DFT results

gallium zinc oxide (amorphous, 1 Ga per 2 Zn), O atom (neighbours Ga at 1.82 Å (which has 4 O), Zn at 1.93 Å (4 O), Zn at 1.95 Å (4 O); 3.23 Å from the defect) at an O vacancy holding one H (charge -1; as H on metal; the missing O was bonded to 1 Ga and 2 Zn; nearest metals Zn at 1.4 Å, Ga at 1.6 Å, Zn at 2.3 Å, Zn at 3.2 Å and Zn at 3.3 Å) / r2SCAN ΔSCF (remark: not checked against measurements; a learned potential made the glass; metals trap two of the electrons, and in HSE06 such forms are almost never as stable as charge +1; without the cell's charged background, about 0.2 eV higher per unit of positive charge) / O 1s XPS binding energy shift vs. the mean over O atoms in the defect-free film -0.16 eV
indium zinc oxide (amorphous, 2 In per 1 Zn), O atom (neighbours In at 2.01 Å (which has 5 O), In at 2.08 Å (5 O), In at 2.13 Å (6 O); 3.47 Å from the defect) at an O vacancy holding one H (charge +1; as H on metal; the missing O was bonded to 2 In and 1 Zn; nearest metals Zn at 1.8 Å, In at 2.1 Å, In at 2.6 Å, In at 3.7 Å and Zn at 3.8 Å) / HSE06 ΔSCF on r2SCAN geometries (remark: not checked against measurements; a learned potential made the glass; includes a lasting rearrangement of the glass; without the cell's charged background, about 0.2 eV higher per unit of positive charge) / O 1s XPS binding energy shift vs. the mean over O atoms in the defect-free film 0.03 eV
α-cristobalite SiO2 (101) with silanol number αOH = 4.9 nm⁻² (single silanols), O atom (in C2CoNO3; bonded to C; one of 2 alike) of the adsorbed product of the step Co(CO)3(NO) → Co(CO)2(NO)* + CO, coverage 0.61 per nm² / HSE06 ΔSCF on r2SCAN+rVV10 geometries (remark: not checked against measurements; the product may have lower forms) / chemical shift ΔEb of the oxygen 1s binding energy relative to oxygen bonded to carbon in Co(CO)3(NO) vapour -0.89 eV
Si4O5N2/Si(001), O atom (bonded to 2 Si at 1.60 to 1.61 Å with an angle of 164°; 3.5 Å from the defect's centre; 0.6 Å into the amorphous Si4O5N2 from the interface) at a Si dangling bond (backed by three Si, a model of the Pb1 centre) with added SH (charge 0; 0.4 Å into the Si from the interface) in a stack / PBEsol ΔSCF on HSE06 geometries (remark: atoms' shifts narrowly missed their lab check; one small model of the interface) / ΔBE(O 1s) vs. the interior mean of defect-free amorphous Si4O5N2 -0.55 eV / initial-state contribution to the O 1s core-level shift relative to the mean line position inside defect-free amorphous Si4O5N2 0.01 eV / total minus initial-state O 1s BE shift, both measured from the mean line inside the amorphous Si4O5N2 with the defect absent -0.56 eV